* Ga2MoWO8F2 (space group P-4m2), +0.8% uniaxial strain along [100]: hybrid DFT (HSE06) calculated Eg (direct) 4.907 eV, ΔE vs. the undeformed cell 0.461 meV atom⁻¹, longitudinal stress in uniaxial tension (+) or compression (−) 1.424 GPa